First-principles data

Within r2SCAN, an O atom (bonded to 1 In and 2 Ga; 2.62 Å from the defect) at an O vacancy holding one H (charge -1; as H on metal; the missing O was bonded to 1 In, 1 Ga and 1 Zn; nearest metals Ga at 1.8 Å, Zn at 2.1 Å, In at 2.3 Å, Zn at 2.9 Å and Zn at 3.2 Å) in amorphous InGaZnO4 of low density (5.24 g/cm³) (remark: such values missed their lab check; a learned potential made the glass; it may ionize in a larger cell; metals trap two of the electrons, and in HSE06 such forms are almost never as stable as charge +1) is found to have a ¹⁷O quadrupole coupling C_Q (eQV_zz/h) of 5.83 MHz and an asymmetry parameter η of the electric field gradient tensor of 0.43.